Simulation summary

KSrCeSbO₆ [F4̄3m]
functional: r2SCAN+rVV10
formation enthalpy: -2.69 eV per atom

LuSbO3 [R-3]
functional: r2SCAN+rVV10
formation enthalpy: -2.61 eV per atom

MgIn₂SnP₄ [I4̄2m]
functional: r2SCAN+rVV10
formation enthalpy: -0.38 eV per atom

Mo(PO₄)N [Cmc2₁]
functional: r²SCAN
formation enthalpy: -1.83 eV per atom

MoO₃·H₂O [P2₁/c]
functional: r2SCAN+rVV10
formation enthalpy: -1.66 eV per atom
measured: MoO3(H2O) (phase not stated): formation enthalpy = -1075 kJ/mol (298 K)

Y₂HgO₂ [I4/mmm]
functional: r²SCAN
formation enthalpy: -2.74 eV per atom

Rb₂SrCr₂O₈ [R3̄m]
functional: r²SCAN
formation enthalpy: -2.34 eV per atom

LiSn2 [Cmce], no spin
functional: r²SCAN
formation enthalpy: -0.11 eV per atom

chalcopyrite copper aluminum disulfide [I4̄2d]
functional: r²SCAN
formation enthalpy: -0.97 eV per atom

NaZnP [P6₃/mmc]
functional: rev-vdW-DF2
formation enthalpy: -0.44 eV per atom

MgTi₂C [P6₃/mmc]
functional: r²SCAN
formation enthalpy: -0.54 eV per atom

NaPd₂Tl₃ [P6/mmm]
functional: r²SCAN
formation enthalpy: -0.09 eV per atom

CoSeBr₂ [Immm]
functional: r2SCAN+rVV10
formation enthalpy: -0.10 eV per atom

NaBa₂Pt [R3̄m]
functional: r²SCAN
formation enthalpy: -0.51 eV per atom

CsInBr₄ [Pnma]
functional: r2SCAN+rVV10
formation enthalpy: -1.38 eV per atom

Ba₃ZnMoO₇ [Cmcm]
functional: r²SCAN
formation enthalpy: -2.64 eV per atom